Calculated properties

When KLaGeO4 in #129 is calculated with DFT-r2SCAN, the computed band gap is 2.10 eV.